{"compound": "gaseous RuF3(NH2)", "system": "name: amidotrifluororuthenium", "method": "G0W0@ωB97X-D3(BJ)//ωB97X-D3(BJ)", "remark": "not checked against measurements; a ground state's spin is unsure", "EB of occupied level 25 (numbered from the HOMO, degenerate levels grouped) [eV]": 28.4, "EB of occupied level 26 (numbered from the HOMO, degenerate levels grouped) [eV]": 34.6, "EB of occupied level 27 (numbered from the HOMO, degenerate levels grouped) [eV]": 35.5, "EB of occupied level 28 (numbered from the HOMO, degenerate levels grouped) [eV]": 36.2}
{"compound": "amorphous multicomponent oxide with In, Ga and Zn cations in a mole ratio of 1:2:1", "system": "Ga atom (bonded to 4 O; 3.97 Å from the defect) at interstitial H (charge -1; as H on metal; nearest metals Ga at 1.7 Å, In at 2.1 Å, Zn at 3.5 Å, Ga at 3.6 Å and Ga at 3.8 Å)", "method": "DFT-r2SCAN", "remark": "not checked against measurements; a learned potential made the glass; usually not the lowest form at this charge; includes a lasting rearrangement of the glass; without the cell's charged background, about 0.2 eV higher per unit of positive charge; with the core hole its sign may differ", "ΔEB(Ga 1s, initial state) with respect to the pristine-film Ga average [eV]": 0.58, "initial-state contribution to the Ga 1s binding energy shift, referenced to the same atom with no defect present [eV]": 0.04}
{"compound": "Si-O scission by HF with HCl (aqueous, SiO2 modeled as the cluster Si(OSiH3)(OH)2-OH)", "system": "explicit solvation by 3 extra waters, 1 molar etchant in preassociated form, associative channel", "method": "LC-ωPBE-D3(BJ)/SMD//B3LYP-D4", "remark": "this method missed its lab check", "Gibbs free energy of the reactant complex relative to the separated reactants at 25 °C [kJ/mol]": 16.1, "G(TS1) − ΣG(isolated reactants) at 25 °C (Si–F bond formation and 3 H transfers) [kJ/mol]": 60.3, "Gibbs energy change from the separated reactants to the first intermediate (adduct) at 25 °C [kJ/mol]": 23.4, "Gibbs energy ΔG of the 2nd intermediate (addition complex) relative to the infinitely separated reactants at 25 °C [kJ/mol]": 21.8, "G_rel(TS2) at 25 °C (Si–O bond rupture, isolated reactants = 0) [kJ/mol]": 28.1, "free energy of the product complex with respect to the isolated reactants at 25 °C [kJ/mol]": -5.9}
{"compound": "*Al(CH3)3F → *Al(CH3)3 + *F over Ru(0001)", "method": "RPBE//rev-vdW-DF2", "remark": "a bond is so stretched that an adsorbate may be little more than its pieces; a pose with a barely broken bond is lower; no saddle was found on the path; further bonds break past the saddle; the top lies below the separated reactants or products", "energy of the highest point on the proposed path relative to the adsorbed reactant [eV]": 1.21}
{"compound": "interstitial O near the a-Al2O3/a-InGaZnO4 interface", "system": "4.4 Å from interface 1 in a-InGaZnO4, bonded to 2 O for q = +2 and to 2 Ga + 1 Zn for q = -2, EF at the VBM of a-InGaZnO4, relative to O2 molecules", "method": "DFT-HSE06", "remark": "one site in one model; includes a wider rearrangement of the stack; its depth differs with its charge; not checked against measurements", "E_form(q = +2) [eV]": -1.16}
{"compound": "monoclinic HfO2", "space_group": "P21/c", "system": "Sr on Hf's site next to W on Hf's site, in its lowest form at each charge", "method": "DFT-r2SCAN", "remark": "the supercell may bias an open shell's anisotropy; not checked against measurements", "sensitivity of the defect formation energy to biaxial tensile strain in the (001) plane, charge state -2, electron chemical potential at the VBM [meV/%]": -256, "slope of defect formation energy vs. tensile strain, uniaxial stress along [100], charge -2, Fermi level at the valence band edge [meV/%]": -156}
{"compound": "bond scission in HfBr4* yielding HfBr3* + Br* on Si-terminated HfSi(210) (axes chosen so that b < c < a)", "method": "optB88-vdW//rev-vdW-DF2", "remark": "the same calculation in rev-vdW-DF2 missed its lab check", "ETS − EIS, with the adsorbed reactant as initial state [eV]": 0.41, "Ea,app (from the gas-phase reactant) [eV]": -2.40}
{"compound": "amorphous In-Ga oxide (In:Ga = 1:2)", "system": "In atom (bonded to 5 O; 3.05 Å from the defect) at interstitial H (charge +1; as a hydroxyl; nearest metals Ga at 2.3 Å, Ga at 2.4 Å, In at 2.5 Å, Ga at 3.0 Å and In at 3.0 Å)", "method": "DFT-r2SCAN", "remark": "such values missed their lab check, which had only other elements; a learned potential made the glass", "¹¹⁵In C_Q [MHz]": 294, "electric-field-gradient (EFG) asymmetry η": 0.64}